With optB88-vdW//r2SCAN+rVV10, we obtain for the reaction Ru(chd)(CO)3 → Ru(chd)(CO)2* + CO (Ru(chd)(CO)3 = tricarbonyl(1,3-cyclohexadiene)ruthenium) at a full inhibitor layer of acetic acid (bound by AcOH + NH2* → C2H3O2* + NH3; 4.3 per nm²), less one molecule per cell, on NH₂/NH-terminated amorphous Si₃N₄ (4.3 NH₂/nm², 4.3 NH/nm²) (simulation cell cross-section 1.16 nm²) (remark: not checked against measurements; an unconfirmed saddle; its edge-sharing tetrahedra may be unusually reactive; one patch of a glass that a learned potential made; the slab has a lower form) an apparent barrier (transition state vs. separated reactants) of 0.60 eV, an activation energy E_a referenced to the adsorbed state of 1.58 eV and a shift of the transition-state energy by the inhibitor, inhibited less uninhibited surface, each at its best site of -0.03 eV.